First-principles data

Within MACE-MPA-0+D3(BJ) (machine-learned potential), Hg2Mg2STe3 [#156] (remark: without LO-TO splitting) is found to have a highest Γ-point phonon frequency of 337 cm-1.
Within PET-OMat-S (machine-learned potential), AgGaLa [#194] is found to have a V/N of 24.2 Å^3/atom.